r2SCAN+U gives beta-manganese dioxide in P4_2/mnm, #136 (gap: HSE06, wavelength: 589, thickness: 500) a calculated Kane energy of the transition across the least direct gap of 0.00 eV.
r2SCAN+rVV10 predicts that Ho2Te3 in Fddd (remark: 4f levels left out) has a calculated Kane energy of the transition across the least direct gap of 0.00 eV.
r2SCAN gives trigonal Cu4Ge2HI4Cl in P-3m1, #164 a calculated Kane energy of the transition across the least direct gap of 5.13 eV.
r2SCAN gives triclinic BeSi3H6 in P-1, #2 a calculated Kane energy of the transition across the least direct gap of 0.05 eV.
r2SCAN+U gives trigonal Nb2V4O9 in P-3c1, #165 a calculated Kane energy of the transition across the least direct gap of 0.00 eV, a calculated height of the onset of absorption above the band gap of 0.09 eV, a birefringence at 589 nm of 0.099 and a refractive index at 589 nm of 1.68.
r2SCAN gives monoclinic Cs2AuPO4 in C2/m, #12 (gap: HSE06, wavelength: 589, thickness: 500) a calculated Kane energy of the transition across the least direct gap of 1.38 eV.
r2SCAN+rVV10 predicts that patronite VS4 in C2/c has a calculated Kane energy of the transition across the least direct gap of 0.01 eV.
r2SCAN+rVV10 gives tetragonal silver gallium telluride in I-42d, #122 a calculated Kane energy of the transition across the least direct gap of 3.41 eV.